Simulation summary

At the PBEsol at r2SCAN's lattice level, hydrogen at an interstitial site adjacent to a nitrogen interstitial in wurtzite aluminium nitride (charge 0, C1 symmetry) shows a H–N bond length at the defect of 1.042 angstrom and a d(H···N) from the defect H to the closest acceptor it faces of 2.109 angstrom.
According to PBEsol at r2SCAN's lattice, a titanium dopant on a silicon site adjacent to hydrogen at an interstitial site in β-trisilicon tetranitride (charge +1, C1 symmetry) has a H–N bond length at the defect of 1.101 angstrom and a d(H···N) from the defect H to the closest acceptor it faces of 1.591 angstrom.
According to RPBE at r2SCAN's lattice, P on N's site next to interstitial H in wurtzite GaN in P63mc (charge +1, Cs symmetry) (remark: the structure may be metastable in r2SCAN) has a H–N bond length at the defect of 1.029 angstrom.